Calculated properties

| Compound | Symmetry | Case | Method | M_tot per cell [μ_B] | Maximum site-projected spin moment [μ_B] |
|---|---|---|---|---|---|
| BBaFO3Zn | P-6, no. 174 | v_F^{0}, supercell of 28 atoms | PBE | 1 | 0.102 |
| LiAlH4 | Cmm2 | neutral Al vacancy, under +0.75% of biaxial strain in the (110) plane, 48-atom cell | PBEsol | 3 | 0.159 |